Calculated properties

Calculations on the P21/c monoclinic phase of Hf0.5Zr0.5O2 with Sc dopants on 12.5% of cation sites and W co-dopants on 6.25% (fully relaxed, single Hf13Zr13Sc4W2O64 SQS) with r²SCAN+rVV10 yield an ECN of Sc of 6.6, a mean bond length around Sc of 2.148 Å, an ECN of Hf of 6.7, a mean bond length around Hf of 2.124 Å, an ECN of Zr of 6.6 and a mean bond length around Zr of 2.134 Å.
Calculations on tetragonal (P42/nmc) ZrO2 with Sc on 12.5% of the cation sites and compensating vacancies on 3.12% of the O sites (clamped to the polar phase's (111) plane at +2% biaxial strain, in its own lowest orientation, one quasi-random Zr28Sc4O62 cell) with r²SCAN+rVV10 (remark: the tetragonal cell is distorted, and is tetragonal only on average) yield an ECN of Sc of 5.9, a mean bond length around Sc of 2.141 Å, an ECN of Zr of 6.6, a mean bond length around Zr of 2.150 Å, an ECN of O of 3.4 and a mean bond length around O of 2.152 Å.
Calculations on rutile TiO2 with 2 Sc for Ti and 1 O vacancy in 24 formula units (lowest arrangement found, stress-free, space group P1) with r²SCAN+rVV10 (remark: not checked against measurements) yield an ECoN(Sc) of 6, a maximum scandium offset with respect to its site in the ideal structure of 0.06 Å and a maximum oxygen offset with respect to its site in the ideal structure of 0.20 Å.